DFT results

Within MACE-MPA-0 (machine-learned potential), an As-on-S substitution (As_S) in Li₆S₂Se [#12] (1 out of 8) is found to have a substitution energy of 2.7 eV. A Pt-on-Pd substitution (Pt_Pd) (next to 8 Mg, 1 Ni and 5 Pd) in Mg₅Pd₄Ni [#123] (1 out of 16) was studied in DFT (r2SCAN), where its substitution energy equals -0.4 eV. Within hybrid DFT (HSE06), an In-on-Sn substitution (In_Sn) in SnSi₂As₄ [#111] (1 out of 4) (remark: doubtful: it includes the strain energy of another functional's geometry) is found to have a substitution energy of 0.2 eV. A P-on-Ge substitution (P_Ge) (site 1 of 6) in SnGe₁₁ [#115] (1 out of 44) was studied in optB88-vdW (remark: doubtful: it includes the strain energy of another functional's geometry), where its substitution energy equals 0.2 eV. Within DFT-PBEsol, a S-on-Se substitution (S_Se) in Sn₃SeTe₂ [#164] (1 out of 4) (remark: doubtful) is found to have a substitution energy of 0.1 eV. A Ga-on-Al substitution (Ga_Al) (site 2 of 3) in TaIr₄Al₅ [#123] (1 out of 20) was studied in r2SCAN+SOC (remark: doubtful: it includes the strain energy of another functional's geometry), where its substitution energy equals 0.7 eV. An Al-on-Zn substitution (Al_Zn) in Mg₅Zn [#155] (1 out of 8) was studied in DFT-PBEsol, where its substitution energy equals 0.1 eV. Within DFT-PBEsol, a Ge-on-vanadium substitution (Ge_V) in AlVO₄ [#12] (1 out of 6) is found to have a substitution energy of 4.7 eV.